First-principles data

the gas-phase reaction MoO2Cl2 + C6H5OH → MoO(OC6H5)(OH)Cl2, second reactant: a molecular model of a phenolic hydroxyl; surface modeled: an oxidised carbon mask, or a resist | r2SCAN-D4//ωB97X-D3(BJ) (remark: not checked against measurements) | enthalpy of the singlet transition state relative to the separated reactants at 298 K 51.4 kJ mol⁻¹
gas-phase ion-pair formation e⁻ + Nb(NtBu)H → NbH⁻ + NtBu⁺ (rearranged) + e⁻ | ωB97M-V//ωB97X-D3(BJ) (remark: not checked against measurements; unsure, as CCSD(T) disagrees; a ground state's spin is unsure) | reaction threshold energy from thermochemistry at 0 K 10.56 eV